| crystal | theory | remark | harmonic free energy of adsorption at 10 Pa and 200 °C [eV] | harmonic free energy of adsorption at 10 Pa and 300 °C [eV] | harmonic free energy of adsorption at 10 Pa and 400 °C [eV] |
|---|---|---|---|---|---|
| C2H6 adsorbed on the N termination of epsilon-TaN(10-11) | optB88-vdW//rev-vdW-DF2 | the same calculation in rev-vdW-DF2 missed its lab check on binding energies | 0.47 | 0.69 | 0.90 |
| Mo(110) with adsorbed SiF2 | rev-vdW-DF2 | this method missed its lab check on binding energies | -1.14 | -0.90 | -0.65 |
| Ru(0001) with adsorbed CH3NC(CH3)NCH2 | r2SCAN+rVV10//rev-vdW-DF2 | the same calculation in rev-vdW-DF2 missed its lab check on binding energies | -2.28 | -1.98 | -1.69 |
| adsorbed SiClI3 on Co/Si-terminated CoSi(100) | r2SCAN+rVV10//rev-vdW-DF2 | the same calculation in rev-vdW-DF2 missed its lab check on binding energies; an adsorbate has partly split; the slab's lower magnetic state isn't used | -1.70 | -1.43 | -1.16 |
| Ru(CO)4 adsorbed on Al-terminated RuAl(100) | rev-vdW-DF2 | this method missed its lab check on binding energies | -1.72 | -1.45 | -1.17 |
| SiF2 adsorbed on Si-terminated TiSi2(111) (Strukturbericht C54) | RPBE//rev-vdW-DF2 | the same calculation in rev-vdW-DF2 missed its lab check on binding energies | 0.04 | 0.29 | 0.53 |
| CH2CHCHCH2 adsorbed on Rh(111) | rev-vdW-DF2 | this method missed its lab check on binding energies | -0.95 | -0.68 | -0.40 |
| adsorbed SiH3F on Ni/Si-terminated NiSi(111) | r2SCAN+rVV10//rev-vdW-DF2 | the same calculation in rev-vdW-DF2 missed its lab check on binding energies | 0.73 | 0.94 | 1.14 |